First-principles data

Al-for-Ti substitution in a monoclinic HfO₂(010) stack with TiN(001) electrodes on both sides and 7.5 extra O per nm², interface 1, electrode-side interfacial plane, coordination 5 N + 1 O, 9.4×10^13 cm^-2
functional: DFT-PBEsol
remark: one site in one model; not checked against measurements
formation energy at the electrode's Fermi level (against fcc Al and hcp Ti): 1.66 eV

Al in place of N in a stack of (010) monoclinic ZrO₂ between (001) TiN electrodes, 2.4 Å from the electrode's outer plane at interface 1, at a site bonded to 5 Ti, 9.2×10¹³ per cm²
functional: DFT-PBEsol
remark: one site in one model; the defect moves or rebonds away from this site; includes another atom's leaving its site; includes a wider rearrangement of the stack; not checked against measurements
formation energy at the electrode's Fermi level (against fcc Al and N2 molecules): 2.03 eV